At the ωB97X-D3(BJ) level, gaseous Bi(vinyl)2⁺ (singlet, cation of: divinylbismuth) shows a Hirshfeld atomic charge of Bi of 0.81 e and a Hirshfeld charge on each vinyl ligand of 0.10 e.